DFT results

With transition-state theory on rev-vdW-DF2//r²SCAN+rVV10, we obtain for MoOCl4 adsorbed on a full inhibitor layer of ethanol (bound by EtOH → C2H5O* + ½ H2; 6.7 per nm²), less one molecule per cell, on clean TiN (100) facet (slab cell with a surface area of 1.78 nm²) (remark: not checked against measurements; with estimated vibrations) a Arrhenius activation energy of molecular desorption (400 °C) of 1.96 eV, a log10 of the rate constant of molecular desorption in s⁻¹ (250 °C) of 0.0, a log10 of the rate constant of molecular desorption in s⁻¹ (400 °C) of 4.2 and a log10 of the rate constant of molecular desorption in s⁻¹ (550 °C) of 6.9.
Calculations on the reaction WF6 → WF5* + F* (opening one of the surface's Si-O bonds) on methylated amorphous SiO2 (a model of SiOCH), with 2.8 Si-CH3 and 1.4 OH per nm² (1.45 nm² cell) with rev-vdW-DF2//r²SCAN+rVV10 (remark: r2SCAN+rVV10 missed its lab check on barriers; one patch of a glass that a learned potential made; the slab may have a lower form) yield an activation barrier (from the adsorbed state) of 1.06 eV and a transition-state energy (relative to the separated reactants) of 0.68 eV.
Calculations on the aqueous acid–base equilibrium [HfCl2(OH)2(H2O)2] ⇌ H⁺ + [HfCl2(OH)3(H2O)]⁻ with ωB97M-V/SMD//B3LYP-D4 with 12 explicit outer waters plus a DLPNO-CCSD(T) correction found without them (remark: the same calculation in ωB97M-V/SMD missed its lab check; the method's mean absolute error on like measurements is 1.9 log units) yield a pKa at 25 °C of 4.6.
With HISS, we obtain for N on O's site in amorphous In-Ga oxide (In:Ga = 3:1) (at an O site originally bonded to Ga at 1.97 Å, In at 2.12 Å, In at 2.19 Å, In at 2.32 Å) (remark: a learned potential made the glass; not checked against measurements, and a related check on crystals missed; a single hole may be bound too weakly; one site in one model) a transition level below conduction band (+1/0) of 0.89 eV, a transition level below conduction band (0/-1) of 0.66 eV, a transition level above valence band (+1/0) of 2.39 eV and a transition level above valence band (0/-1) of 2.62 eV.
With rev-vdW-DF2, we obtain for the reaction MoCl5(g) + 13/4 SiH4(g) → MoSi2(s) + 5/4 SiCl4(g) + 13/2 H2(g) (remark: this method missed its lab check, putting depositions too far uphill) an electronic reaction energy of -5.09 eV, a reaction free energy with each gas at 1 bar (200 °C) of -6.74 eV, a reaction free energy with each gas at 1 bar (300 °C) of -7.05 eV and a reaction free energy with each gas at 1 bar (400 °C) of -7.36 eV.
With r²SCAN, we obtain for an isolated [001] wire in vacuum, 0.77 nm in diameter, of WSi2 (No. 139) (27 atoms/cell, cell formula W9Si18) a share of the bulk's bonds lost in the ideal cut (bonds of up to 3.13 Å) of 27 % and a share of undercoordinated atoms in the ideal cut of 89 %.
Calculations on gaseous CFClI2 (name: chlorofluorodiiodomethane) with B2GP-PLYP-D3(BJ)//ωB97X-D3(BJ) yield a vertical ionization energy of 9.40 eV.
Calculations on the process MoO2(NH2)Cl(a) → MoO2(HCl)(NH)(a) on a β-Mo2N(001) slab terminated by Mo/N with harmonic transition-state theory on rev-vdW-DF2 (remark: this method missed its lab check on barriers; the program warned about an electronic state; probably too high; no saddle, and the path may rise further) yield a log10 of the forward rate constant in s⁻¹ (200 °C) of -12.5, a log10 of the forward rate constant in s⁻¹ (300 °C) of -7.7, a log10 of the forward rate constant in s⁻¹ (400 °C) of -4.3 and a log10 of the backward rate constant in s⁻¹ (300 °C) of 13.0.
With r²SCAN with semicore states, we obtain for a Zn atom (bonded to 4 O at 1.87 to 2.04 Å) in non-crystalline InGaZnO4 formed by cooling at 3 kelvin per picosecond (quenched structure 5, no defects) (remark: such values missed their lab check; a learned potential made the glass) a quadrupole coupling C_Q of ⁶⁷Zn of -22.3 MHz.
Calculations on a freestanding ZrO2 membrane with (010) faces and 6 cation layers, derived from the polar oIII polymorph (Pca2_1) (bare 1×2 slab, polar axis along c) with one-shot HSE06 on r²SCAN+rVV10 orbitals and geometries (remark: this method missed its lab check; the k-mesh can miss a band edge) yield an ionisation energy (from the bulk band edge, face with the higher vacuum level) of 9.10 eV and an ionisation energy (from the bulk band edge, face with the lower vacuum level) of 8.39 eV.
Calculations on the CHI + F channel of gas-phase CHFI dissociation with r²SCAN-D4//ωB97X-D3(BJ) (remark: not checked against measurements; a ground state's spin is unsure) yield a bond dissociation energy at 0 K of 5.12 eV.
With HISS, we obtain for an O vacancy holding two H in amorphous In-Ga-Zn oxide (In:Ga:Zn = 2:1:3) (averaged across sites) (remark: a learned potential made the glass; not checked against measurements) a transition level below conduction band (+2/0) of -0.39 eV and a transition level below conduction band (+2/0, after any downhill hop at each charge) of -0.38 eV.
With LDA, we obtain for Dy-doped α-PbO2-type TiO2 (2 Dy_Ti + 1 V_O per 12 f.u.) (most favorable arrangement found, no external stress) (remark: the same calculation in r2SCAN+rVV10 missed its lab check; the rutile cell is partly reconstructed; the rutile cell can't hold a distortion that may lower it; the α-PbO2-type cell is partly reconstructed; these methods wrongly put other TiO2 phases below rutile; the α-PbO2-type cell's phonons weren't tested) an energy relative to the rutile phase of -90.2 meV per formula unit.
Calculations on an adlayer of hfac on Cu(111) (1.41 nm² cell, hfac: hexafluoroacetylacetonate) with RPBE//rev-vdW-DF2 (remark: not checked against measurements; a forced packing, past saturation) yield a mean formation energy per adsorbate (4.3 per nm², against H2O(g), CH4(g), HF(g) and H2(g)) of 13.64 eV.
Calculations on the gas-phase reaction TiCl4 + CH3OH → Ti(CH3O)Cl3 + HCl with CCSD(T)//ωB97X-D3(BJ) (remark: the same calculation in ωB97M-V missed its lab check on activation energies; its basis overbinds saddles with such heavy atoms, so the barrier is probably too low) yield an activation enthalpy at 298 K (from separated reactants, singlet path) of 21.0 kJ/mol.
Calculations on the gas-phase dissociation SiH3CH2SiH2Me → SiH3CH2SiHCH3 + H (parent molecule: 1,3-disilabutane) with B2GP-PLYP-D3(BJ)//ωB97X-D3(BJ) (remark: not checked against measurements) yield a bond dissociation energy at 0 K of 3.84 eV.
Calculations on a neutral B atom interacting with a neutral Se atom in vacuum (lowest potential curve found, separated-atom asymptote set to zero) with scalar-relativistic PBE0 (remark: not checked against measurements) yield an interaction energy (1.4 Å apart) of -1.574 eV and an interaction energy (1.5 Å apart) of -3.630 eV.
With scalar-relativistic r²SCAN, we obtain for a neutral Si atom interacting with a neutral Co atom in vacuum (lowest-energy electronic solution found) a highest occupied orbital energy (1.8 Å apart) of -4.72 eV and a highest occupied orbital energy (2 Å apart) of -4.86 eV.
With rev-vdW-DF2, we obtain for the Al(CH3)3 adsorbate on the Al/Rh-terminated RhAl(110) facet a zero-point energy change on adsorption of 0.04 eV, a net Bader charge on the adsorbate of 0.28 e, a work function change on adsorption (one adsorbate per 1.01 nm²) of -0.14 eV and a highest harmonic wavenumber of the adsorbate of 3001 cm-1.
Calculations on H_i point defect near the interface of a-HfO2 on a-Al2O3 (site in a-Al2O3 at 0.8 Å from interface no. 2, bound to 1 O in the +1 state and to 2 Hf in the -1 state, Fermi energy at the a-HfO2 valence band edge, vs. H2 molecules) with r²SCAN (remark: one site in one model; not converged with the cell's size; not checked against measurements) yield a formation energy (charge -1) of 3.01 eV.
Calculations on the reaction CH2CHC* → CHCHC* + H* on Al-terminated RuAl(100) with r²SCAN+rVV10//rev-vdW-DF2 (remark: not checked against measurements) yield a reaction energy (each species adsorbed separately) of 0.62 eV.
With PBE0-D3(BJ)//ωB97X-D3(BJ), we obtain for the IrCl2⁻ + OH channel of dissociative attachment to IrCl2(OH) in the gas phase (remark: not checked against measurements; a ground state's spin is unsure) a thermochemical threshold energy at 0 K of -0.36 eV.
With r²SCAN+rVV10, we obtain for the ligand transfer Cl* + Zn(C2H5)2 → C2H5* + ZnCl(C2H5), which hands C2H5 to a top Cu atom (originally bonded to 4 Cl) on (001) surface of CuCl2 (A = 1.67 nm² per surface cell) (remark: a lower magnetic state may exist; the product has a lower form) a zero-point correction to the reaction energy (from the separated reactants to the separated products) of 0.01 eV.
With optB88-vdW//rev-vdW-DF2, we obtain for the surface reaction Ni(cyclo[C(CHCH3)CHCHCHCH])(ads) → Ni(ads) + cyclo[C(CHCH3)CHCHCHCH](ads) on NiAl(110) (Al/Ni termination) (remark: this method puts whole depositions too far uphill) a reaction energy (each species adsorbed separately) of 1.11 eV.